DFT results

Crystal	Symmetry	Case	Functional	Electronic density of states near the Fermi level (within about 0.4 eV) [states/eV per atom]
NiRhMo₂	Pmmm, orthorhombic	neutral missing Rh atom (VRh), periodic cell with 32 atoms	HSE06 hybrid DFT	0.576